Q: What does r2SCAN meta-GGA give for Cu replacing Fe (Cu$_{\mathrm{Fe}}$) (next to 8 Fe) in D03 Fe$_{3}$Al (1 in 24)?
A: The electronic density of states near the Fermi level (within about 0.4 eV) is 0.743 states/eV per atom, the near-E$_{F}$ spin polarization is -53.82 %, the total magnetization of the cell is 57.09 Bohr magnetons and the max. atomic spin moment m$_{s}$ is 2.690 Bohr magnetons.

Q: What does rVV10 give for a neutral O interstitial (O$_{\mathrm{i}}$) in Hf$_{3}$V$_{2}$Se$_{9}$Te (space group No. 156) (45-atom cell, from the pure elements) (remark: doubtful)?
A: The formation energy is -0.76 eV.

Task: estimate the DFT (PBEsol) result for the (11$\bar{2}$0) surface of VMoN$_{2}$ (space group No. 187) (5.6 Å film).
Answer: electronic density of states near the Fermi level (within about 0.2 eV) 0.685 states/eV per atom

Task: estimate the DFT (PBEsol) result for Pb replacing Si (Pb$_{\mathrm{Si}}$) (site 1 of 3) in Ru$_{6}$ZnSi$_{5}$ (space group No. 12) (1 in 10).
Answer: electronic density of states near the Fermi level (within about 0.4 eV) 0.363 states/eV per atom

Q: What does PET-OMat-S (machine-learned potential) give for MnGaSi (space group No. 139)?
A: The G$_{VRH}$ is 70.25 GPa, the polycrystalline Young's modulus (Hill) is 178.3 GPa, the C11 is 202.8 GPa, the C12 is 112.5 GPa, the C13 is 75.04 GPa and the C33 is 228.0 GPa.

Task: estimate the r2SCAN meta-GGA result for the (11$\bar{2}$0) surface of Ru$_{2}$Ir$_{2}$Co (space group No. 160) (6.7 Å film) (remark: doubtful).
Answer: electronic density of states near the Fermi level (within about 0.2 eV) 1.116 states/eV per atom, near-E$_{F}$ spin polarization -8.75 % and max. atomic spin moment m$_{s}$ 2.096 Bohr magnetons

Task: estimate the r2SCAN+D3(BJ) result for an ultrathin sheet of ZrSnSe$_{4}$ (space group No. 36) (1 layer).
Answer: ionization potential 5.22 eV

Task: estimate the r2SCAN meta-GGA result for the (11$\bar{2}$0) surface of Hf$_{2}$TiNbN$_{4}$ (space group No. 160) (4.7 Å film).
Answer: surface energy per unit area 2.77 J/m²

Q: What does optPBE-vdW give for a neutral W vacancy (V$_{\mathrm{W}}$) (next to 2 Ta and 6 W) in TaW$_{8}$ (space group No. 139) (27-atom cell, Ta-rich) (remark: doubtful: it includes the strain energy of another functional's geometry)?
A: The formation energy is 3.27 eV.

Task: estimate the r2SCAN+rVV10 result for Ba$_{3}$RaTe$_{4}$ (space group No. 221).
Answer: atomic volume 44.2 Å³/atom

Task: estimate the HSE06 hybrid DFT result for LaCoIr (space group No. 74).
Answer: electronic density of states near the Fermi level (within about 0.4 eV) 0.540 states/eV per atom and frequency of the highest optical mode at Γ in the computed cell 217.0 cm⁻¹

Q: What does MACE-MPA-0 (machine-learned potential) give for the (10$\bar{1}$0) surface of ScAg$_{2}$InO$_{4}$ (space group No. 164) (11.2 Å film)?
A: The surface energy per unit area is 0.66 J/m².

Task: estimate the DFT (PBEsol) result for the (110) surface of CuAu-type LiBi (11.8 Å film) (remark: doubtful).
Answer: work function φ 4.00 eV

Task: estimate the r2SCAN meta-GGA result for Pt replacing Ir (Pt$_{\mathrm{Ir}}$) in TiIrCoAl (space group No. 216) (1 in 8).
Answer: unit-cell edge length a 6.002 angstrom, mean dopant–neighbour distance over the 8 closest atoms 2.621 angstrom and per-atom volume change ΔV/V$_{0}$ 0.517 %

Task: estimate the r2SCAN+SOC result for Au replacing Pd (Au$_{\mathrm{Pd}}$) in Zr$_{2}$PtPdAl$_{2}$ (space group No. 187) (1 in 6).
Answer: electronic density of states near the Fermi level (within about 0.4 eV) 0.613 states/eV per atom

Q: What does r2SCAN meta-GGA give for GaAl$_{3}$As$_{2}$P$_{2}$ (space group No. 6)?
A: The unit-cell edge length a is 5.560 angstrom, the unit-cell parameter b is 3.940 angstrom and the c is 7.883 angstrom.

Task: estimate the rev-vdW-DF2 result for SnSiS$_{3}$ (space group No. 161).
Answer: formation energy from the elements -0.49 eV atom⁻¹

Task: estimate the HSE06 hybrid DFT result for LaIr (space group No. 194).
Answer: electronic density of states near the Fermi level (within about 0.4 eV) 0.329 states/eV per atom

Q: What does DFT (PBEsol) give for ScNi2Sb (space group P63/mmc) (remark: without LO-TO splitting)?
A: The highest optical phonon frequency at Γ is 235 cm⁻¹.

Task: estimate the MS0 result for skutterudite SrPt$_{4}$Ge$_{12}$.
Answer: electronic density of states near the Fermi level (within about 0.4 eV) 0.464 states/eV per atom

Task: estimate the DD-PBE0 result for P replacing O (P$_{\mathrm{O}}$) (4-fold site) in Ca$_{2}$ZnO$_{3}$ (space group No. 36) (1 in 24) (remark: doubtful).
Answer: theoretical largest energy gap near the Fermi level 2.314 eV

Q: What does HSE06 hybrid DFT give for Cd replacing Mg (Cd$_{\mathrm{Mg}}$) (4-fold site) in β′-Mg$_{9}$Si$_{5}$ (1 in 18)?
A: The substitution energy E$_{sub}$ is 0.45 eV.

Q: What does OFR2 give for the (110) surface of ScZrZn$_{2}$ (space group No. 225) (4.7 Å film)?
A: The theoretical band gap is 0.00 eV.

Task: estimate the r2SCAN+SOC result for TiTaSb (space group No. 139).
Answer: electronic density of states near the Fermi level (within about 0.2 eV) 0.555 states/eV per atom

Task: estimate the DFT (PBEsol) result for La$_{3}$AuAl$_{3}$Si$_{2}$ (space group No. 189) (remark: without LO-TO splitting).
Answer: highest optical phonon frequency at Γ 293 cm⁻¹

Task: estimate the PBE0 result for Cu$_{4}$In$_{2}$Al$_{2}$S$_{6}$TeSe (space group No. 1).
Answer: theoretical band gap 2.54 eV

Task: estimate the r2SCAN+D3(BJ) result for P replacing Se (P$_{\mathrm{Se}}$) (next to 3 Mg and 1 Zn) in MgCd$_{2}$ZnSe$_{4}$ (space group No. 156) (1 in 16) (remark: doubtful: the moment doesn't fit the electron count, so bands are partly filled on this k-mesh).
Answer: total magnetization of the cell 0.800 Bohr magnetons and max. atomic spin moment m$_{s}$ 0.227 Bohr magnetons

Q: What does r2SCAN meta-GGA give for the (0001) surface of Cu$_{3}$Si (space group No. 194) (4.1 Å film)?
A: The surface energy per unit area is 1.26 J/m².

Q: What does r2SCAN meta-GGA give for the (110) surface of AgCu2Al (space group P4mm) (6.5 Å film)?
A: The theoretical band gap is 0.00 eV.

Task: estimate the PET-OMat-S (machine-learned potential) result for the (010) surface of CaO$_{2}$ (space group No. 33) (7.2 Å film).
Answer: surface energy per unit area 1.15 J/m²

Task: estimate the GAM result for a neutral Fe vacancy (V$_{\mathrm{Fe}}$) in La$_{3}$Fe$_{2}$Cu$_{2}$Si$_{4}$ (space group No. 71) (33-atom cell).
Answer: electronic density of states near the Fermi level (within about 0.4 eV) 0.779 states/eV per atom

Task: estimate the r2SCAN meta-GGA result for As replacing O (As$_{\mathrm{O}}$) (site 2 of 3) in Y$_{4}$S$_{3}$O$_{4}$ (space group No. 38) (1 in 12).
Answer: total magnetization of the cell 1 Bohr magnetons and max. atomic spin moment m$_{s}$ 0.460 Bohr magnetons